Task: estimate the DFT-PBEsol result for antiperovskite Ca3PbO (Pm-3m) (+1% uniaxial strain along [110]).
Answer: lowest zone-centre optic mode frequency (negative when imaginary) 99.71 cm⁻¹

Q: What does PET-OMat-S (machine-learned potential) give for ordered Ge₀.₂₅Si₀.₇₅ (P3m1) (under biaxial strain of +2% in the (101̄0) plane, other dimensions fixed)?
A: The lowest zone-centre optic mode frequency (negative when imaginary) is 96.90 cm⁻¹.

Q: What does PET-OMat-S (machine-learned potential) give for ordered KCl₀.₅Br₀.₅ (R3̄m) ((0001) plane strained biaxially by +2.25%)?
A: The lowest zone-centre optic mode frequency (negative when imaginary) is 75.07 cm⁻¹.

Task: estimate the PBEsol+D4 result for t-Te.
Answer: lowest zone-centre optic mode frequency (negative when imaginary) 80.21 cm⁻¹

Q: What does DFT-PBEsol give for Ru₂PtNi (P6̄m2)?
A: The lowest zone-centre optic mode frequency (negative when imaginary) is 111.0 cm⁻¹.

Q: What does MACE-MPA-0 (machine-learned potential) give for half-Heusler ZrCoAs?
A: The lowest zone-centre optic mode frequency (negative when imaginary) is 212.8 cm⁻¹.

Q: What does MACE-MPA-0 (machine-learned potential) give for GeSi2 (I-4m2) (+1% biaxial strain in the (001) plane)?
A: The lowest zone-centre optic mode frequency (negative when imaginary) is 105.2 cm⁻¹.

Q: What does SevenNet-l3i5 (machine-learned potential) give for Pd₃Cu₃Si₂ (Pmmm)?
A: The lowest zone-centre optic mode frequency (negative when imaginary) is -25.46 cm⁻¹.